Simulation summary

Compound; Symmetry; Method; Density of states within about 0.2 eV of the Fermi level [states/eV per atom]; Spin polarisation near the Fermi level [%]; Largest spin moment on one atom [μB]
Fe2Sb; #129; r2SCAN meta-GGA; 0.448; -20.45; 2.776